Simulation summary

Cu2MgCr4S8 (R-3m, #166) by r²SCAN + spin-orbit coupling -> magnetic anisotropy constant -0.052 MJ/m³, magnetic anisotropy energy -0.020 meV per magnetic atom
Ca2Mg2Ni15 (R-3m, #166) by r²SCAN + spin-orbit coupling -> magnetic anisotropy constant 1.36 MJ/m³, magnetic anisotropy energy 0.14 meV per magnetic atom, magnetic anisotropy field 9.9 T, magnetic hardness parameter 3.79, bound on the energy product 24 kJ/m³